Computed values

Q: What does ωB97X-D3(BJ) give for gaseous SiCpCl2 (name: dichloro(cyclopentadienyl)silicon)?
A: The Si Hirshfeld charge is 0.29 e, the q_Hirshfeld(Cp) is -0.04 e, the Hirshfeld charge q(Cl) per atom is -0.13 e, the Hirshfeld atomic spin population of silicon is 0.69, the total Hirshfeld spin population of the C5H5 fragment is 0.11 and the Hirshfeld spin on each Cl is 0.10.

Q: What does r2SCAN meta-GGA give for a carbon interstitial (C_i) in Hf1 O4 Zr1 (space group #7) (ordered phase of the alloy, lowest-energy point on the hopping path) (remark: a rival form or path lies close; not checked against measurements)?
A: The relaxation volume for q = -2, E_F at the VBM is 11.6 Å³ and the relaxation volume (charge state -2, electron reservoir at the CBM) is 7.5 Å³.

Task: estimate the r2SCAN meta-GGA result for the Ti_Cu-C_i pair in Cu (space group #225) (108-site supercell, pair separation 4.08 Å, 1 common host neighbor, C coordinated by 6 Cu).
Answer: nearest C–Cu separation 1.89 Å

Task: estimate the r2SCAN+rVV10 result for Ca-doped polar orthorhombic ZrO2 (Pca2₁) with Ca on 3.12% of cation sites and charge-compensating vacancies on 1.56% of O sites ((001) film, -3% biaxial strain, Zr31CaO63 SQS cell, homogeneous polarization switching via Pbcm with O crossing the cation planes).
Answer: mean anion displacement between the two polarization states, relative to the cations 0.684 Å and effective charge per anion over the polarization reversal path -1.92 e

Q: What does HSE06 on r2SCAN geometries give for an interstitial In solute atom in organically modified silicate glass (SiCOH) with two methyl groups to every three Si (net charge +2, Fermi energy at midgap, cell average over ground-state sites) (remark: not checked against measurements; the glass is a bond-switching model)?
A: The solution energy with a gas-phase In atom as reference is 1.95 eV.

Q: What does r2SCAN meta-GGA give for B on Si's site next to interstitial Li in alpha-quartz SiO2 (space group P3221) (charge 0)?
A: The Si Bader charge (one atom, 3.9 Å from the defect center) is 3.23 e and the O Bader charge (one atom, 5.0 Å from the defect center) is -1.61 e.

Task: estimate the rev-vdW-DF2 on r2SCAN+rVV10 geometries result for one hafnium atom on free-standing graphene with a double vacancy whose 4 edge atoms are replaced by oxygen (remark: not checked against measurements; leaving the opening costs more).
Answer: ΔE‡ for passage through the sheet, relative to the landing site 1.27 eV

Q: What does LAK on r2SCAN geometries give for a Ga atom (bonded to 4 O; 2.70 Å from the defect) at interstitial H (charge -1; as H on metal; nearest metals Ga at 1.6 Å, Zn at 1.9 Å, Zn at 2.6 Å, Ga at 2.7 Å and Ga at 3.1 Å) in amorphous oxide with a metal composition of In:Ga:Zn = 1:3:6 (remark: such values missed their lab check; a learned potential made the glass; usually not the lowest form at this charge)?
A: The C_Q(⁷¹Ga) is -10.2 MHz.

Q: What does r2SCAN+rVV10//rev-vdW-DF2 give for CO on (131)-oriented C54 TiSi2 with a mixed Si/Ti terminating layer (crystal axes chosen so that a < b < c) (remark: the same calculation in rev-vdW-DF2 missed its lab check)?
A: The adsorption energy (negative values indicate binding) is -1.93 eV and the E_form (ref. CH4(g), H2O(g), H2(g)) is 1.14 eV.

Q: What does HSE06 ΔSCF give for a Si atom (bonded to 3 Si at 2.35 to 2.39 Å; 0.0 Å from the defect's centre; 0.3 Å into the Si from the Si/SiO2 interface at the channel's upper face) at a Si dangling bond (backed by three Si) (charge -1; 0.3 Å into the Si from the Si/SiO2 interface at the channel's upper face) in a stack of Si(001)/SiO2/HfO2 structure with aluminum incorporated in the gate dielectric (remark: atoms' shifts narrowly missed their lab check; one small model of the interface; the frozen core made Si's shifts 12% too large in test molecules)?
A: The ΔE_B(Si 2p) relative to the same atom in the defect-free system is -1.46 eV.

Q: What does r2SCAN meta-GGA give for Cl substituting for Si at the coincidence interface of tetragonal WSi2(110) with Ta-terminated WC-type TaN(0001) (area per solute 0.71 nm², supercell with 4:9 surface cells, rotation angle 0.2°, in-plane strains in TaN of 3.1% and 2.3%) (remark: this method missed its lab check; an idealized interface, with no sites tried inside the TaN; the host has moments that may be an artifact; the conductor would break within itself first)?
A: The Rice-Wang change in cleavage work per impurity atom (negative when embrittling), impurity left on the TaN side of the cleaved interface is -5.17 eV and the change in ideal work of separation per unit area on solute segregation, solute remaining on the TaN surface is -1.17 J m-2.

Q: What does RPBE ΔSCF on r2SCAN+rVV10 geometries give for a C atom (bonded to 2 F and C, and to Ru of the surface; C-F 1.35 to 1.48 Å, C-C 1.50 Å, C-surface Ru 2.10 Å) of intact adsorbed hexafluorobutadiene on bare Ru(0001) surface (0.99 nm⁻² coverage) (remark: its lab check passed, but had no case like this)?
A: The E_B(C 1s) (E_F = 0, calibrated to one experimental line) is 287.11 eV.

Task: estimate the HSE06 ΔSCF on r2SCAN geometries result for a hydrogen interstitial (H_i) in 3C-GaP (charge +1, atom: P with 1 H at 1.42 Å and 3 Ga at 2.37 Å, 1.4 Å from the defect) (remark: such values missed their lab check, which had only other elements).
Answer: ΔBE(P 2p) vs. defect-free bulk 1.08 eV

Task: estimate the HSE06 on r2SCAN geometries result for an O atom (neighbours Zn at 1.95 Å (which has 4 O), Zn at 1.98 Å (5 O), Zn at 2.03 Å (4 O), In at 2.17 Å (5 O); 2.93 Å from the defect) at an O vacancy (charge +1; the missing O was bonded to 1 In, 1 Ga and 2 Zn; nearest metals Ga at 1.6 Å, In at 2.1 Å, Zn at 2.2 Å, Zn at 2.9 Å and Zn at 2.9 Å) in amorphous oxide with a metal composition of In:Ga:Zn = 5:1:6 (remark: a learned potential made the glass; it may ionize in a larger cell; this form is never the stable one in HSE06).
Answer: spin-up minus spin-down s-electron count in the atomic PAW sphere 0.007 electrons and l = 1 projected spin population in the atom's PAW augmentation sphere 0.069 electrons

Task: estimate the rev-vdW-DF2//r2SCAN+rVV10 result for the etch step CCl4(g) → CCl3 (near the surface, with no covalent bond to it) + Cl (on 2 Hf), where the CCl3 is held as a cation (CCl4 breaking its C-Cl bond) on HfO2(001) (monoclinic phase, bare surface) (cell area 1.06 nm²) (remark: not checked against measurements; the product is barely a minimum; the surface is metastable, as it has a lower form).
Answer: energy of the product relative to the separated reactants 0.02 eV

Q: What does CCSD(T)//ωB97X-D3(BJ) give for dissociative ionization of gaseous CClBr3 into CBr3 + Cl⁺ + 2 e⁻ by electron impact?
A: The thermochemical onset at 0 K is 15.79 eV.

Q: What does rev-vdW-DF2 give for Zn(C2H5)2* dissociation into Zn(C2H5)* and C2H5* on Cl-precovered Rh(111) (6.0 Cl/nm²) (A = 1.01 nm²)?
A: The Zn-C bond length in the transition state (breaking bond) is 2.09 Å, the transition-state imaginary-mode wavenumber with immobile slab atoms, sign dropped is 229 cm-1, the net QTAIM charge on the adsorbate in the transition state is 0.36 e and the ZPE difference between transition state and initial state is -0.03 eV.

Q: What does r2SCAN meta-GGA give for fluorine substituting for oxygen in amorphous indium gallium oxide with In:Ga = 1:5 (at an O site with original Ga–O bond lengths of 1.89, 1.93, 2.06 and 2.28 Å) (remark: a learned potential made the glass; not checked against measurements; one site in one model; includes a lasting rearrangement of the glass)?
A: The energy of reaction of ½F2 with the oxygen vacancy of charge 0 to give a filled site of charge +1 (Fermi level at the bottom of the conduction band, negative if energetically favourable) is -5.16 eV and the energy of reaction of ½F2 with the oxygen vacancy of charge +2 to give a filled site of charge +1 (Fermi level at the bottom of the conduction band, negative if energetically favourable) is -4.47 eV.

Task: estimate the ωB97M(2) with measured sublimation enthalpies result for the reaction Co(Me-amd)2(g) → Co(s) + 2 CH3CN(g) + 2 HCN(g) + H2(g) + 2 CH4(g) (Me-amd: N,N'-dimethylacetamidinate) (remark: the same calculation in ωB97M-V missed its lab check).
Answer: ΔH(298 K) of reaction 1.37 eV

Task: estimate the CCSD(T)//ωB97X-D3(BJ) result for the gas-phase dissociative electron attachment e⁻ + BF2(NH2) → BF(NH2)⁻ + F (remark: not checked against measurements).
Answer: thermochemical onset at 0 K 6.84 eV

Q: What does r2SCAN + T-matrix and Boltzmann transport give for Sn on Ge's site in zinc-blende GeSi (space group F-43m) (ordered model, neutral) (remark: this method missed its lab check; the real, disordered material conducts heat much less well)?
A: The critical defect concentration for a 10% drop in κ_L at 300 K is 8.3e+18 cm^-3 and the critical defect concentration for a 50% drop in κ_L at 300 K is 1.4e+20 cm^-3.

Q: What does LAK on r2SCAN geometries give for an O atom (bonded to 2 In and 2 Ga; 3.88 Å from the defect) at an O vacancy holding two H (charge +2; as one H on metal and a hydroxyl; the missing O was bonded to 2 In, 1 Ga and 1 Zn; nearest metals Ga at 1.7 Å, Zn at 2.0 Å, In at 2.6 Å, In at 2.9 Å and Ga at 3.1 Å) in amorphous InGaZnO4 of low density (5.53 g/cm³) (remark: such values missed their lab check; a learned potential made the glass)?
A: The electric quadrupole coupling constant C_Q of the O-17 nucleus is -2.36 MHz.

Task: estimate the PBE0-D3(BJ) result for the gas-phase reaction [BFCl2]2 → 2 BFCl2 (remark: not checked against measurements; the dimer is a loose pair).
Answer: dissociation enthalpy at 298 K 6.2 kJ mol⁻¹ and reaction entropy at a temperature of 298 K and a pressure of 1 bar 138 J/(mol K)

Task: estimate the optB88-vdW//r2SCAN+rVV10 result for an inhibitor layer of butylphosphonic acid (bound by BuPO3H2 + OH* → PC4H10O3* + H2O) on amorphous WO3 with 4.1 OH per nm² (a model of tungsten's native oxide) (1.46 nm² cell) (remark: r2SCAN+rVV10 missed its lab check on layers' densities and losses; one patch of a glass that a learned potential made).
Answer: mean reaction energy of the molecules added between 0 and 0.7 per nm² -1.31 eV

Q: What does harmonic transition-state theory on optB88-vdW//rev-vdW-DF2 give for the reaction Mo((CH3)3CN)2(N(CH3)2)2(NH)* + H* → Mo((CH3)3CN)2(N(CH3)2)(NH)* + HN(CH3)2* on Mo/N-terminated β-Mo2N(001) (remark: the same calculation in rev-vdW-DF2 missed its lab check on barriers)?
A: The base-10 logarithm of the per-site forward rate constant in s⁻¹ at 200 °C and unit coverages is -4.3, the base-10 logarithm of the per-site forward rate constant in s⁻¹ at 300 °C and unit coverages is -1.1 and the base-10 logarithm of the per-site forward rate constant in s⁻¹ at 400 °C and unit coverages is 1.1.

Q: What does optB88-vdW//rev-vdW-DF2 give for the reaction Ni(CH2CHCH2)(Cp)* + H* → Ni(Cp)* + CH3CHCH2* on Al/Ni-terminated NiAl(110) (remark: this method puts whole depositions too far uphill)?
A: The reaction energy for separately adsorbed reactants and products is -1.51 eV.

Task: estimate the r2SCAN-D4//ωB97X-D3(BJ) result for the gas-phase dissociative electron attachment e⁻ + InMePh → InPh⁻ + CH3 (remark: not checked against measurements).
Answer: thermochemical onset at 0 K 0.45 eV

Q: What does transition-state theory on optB88-vdW//r2SCAN+rVV10 give for the reaction [C2H6N]* + Ru(PhEt)(Et-chd) → [C2H6N]Ru(PhEt)* + Et-chd (Ru(PhEt)(Et-chd) = (1-ethyl-1,4-cyclohexadiene)(ethylbenzene)ruthenium) at a full inhibitor layer of bis(dimethylamino)dimethylsilane (bound by SiMe2(NMe2)2 → SiC4H12N* + C2H6N*; 1.1 per nm²), less one molecule per cell, on bare TiN(100) slab (1.78 nm² periodic slab, gas held at 10 Pa) (remark: not checked against measurements; from a constrained structure, not a true saddle; its electronic state is in doubt; with estimated vibrations)?
A: The lg(r_net / s⁻¹) per site, competing pathways excluded, T = 150 °C is -30.9, the lg(r_net / s⁻¹) per site, competing pathways excluded, T = 250 °C is -24.0 and the lg(r_net / s⁻¹) per site, competing pathways excluded, T = 350 °C is -20.3.

Task: estimate the ωB97M(2)//PBE0-D3(BJ) result for the gas-phase reaction [BaEt2]2 → 2 BaEt2 (remark: not checked against measurements).
Answer: dissociation enthalpy at 298 K 218.4 kJ mol⁻¹

Q: What does LAK + Boltzmann transport give for W(110) (bcc, clean flat surface) (p(1×1) cell) (remark: the same calculation in r2SCAN missed its lab check)?
A: The diffusivity of surface scattering, 1 - p (0 if perfectly specular) is 0.027, the Δρ·d per surface, thick-film limit, averaged over current directions is 0.44 μΩ cm nm, the (ρ_film − ρ_0)·t/2 for a thick film with two identical surfaces, j ∥ [001] is 0.37 μΩ cm nm, the (ρ_film − ρ_0)·t/2 for a thick film with two identical surfaces, j ∥ [1-10] is 0.51 μΩ cm nm, the 1 - p, unrelaxed (0 for a specular surface) is 0.028 and the surface-scattering contribution to the resistivity–thickness product per surface, thick-film limit, for fully diffuse scattering (p = 0) is 16.32 μΩ cm nm.

Task: estimate the PBEsol on HSE06 geometries result for a nitrogen–nitrogen defect pair (N_O–N_O) in bixbyite In2O3 (charge +1, spin 1/2, about C2 symmetry, nucleus: In with 5 O at 2.11 to 2.24 Å and 1 N at 2.30 Å, 2.3 Å from the atom with the most spin, mean of 2 alike) (remark: rough, as it's sensitive to the k-mesh; the isotropic part lacks core polarization).
Answer: isotropic part of the ¹¹⁵In hyperfine interaction -25.4 MHz and b(¹¹⁵In) (A∥ = a + 2b) 4.89 MHz

Q: What does r2SCAN with spin–orbit coupling + Boltzmann transport with a constant mean free path give for Sn3 Zr5 (space group #193) (r2SCAN-relaxed structure) (remark: the same calculation in r2SCAN missed its lab check; a component's sign depends on the scattering that is assumed)?
A: The ordinary Hall effect (OHE) coefficient in a weak a-axis magnetic field at 295 K (negative for electrons) is -1.28 ×10⁻¹⁰ m³/C, the low-field ordinary Hall coefficient R_H at 295 K for B ∥ c is 10.8 ×10⁻¹⁰ m³/C and the direction-averaged ordinary low-field Hall coefficient R_H at 295 K (negative for electrons) is 2.73 ×10⁻¹⁰ m³/C.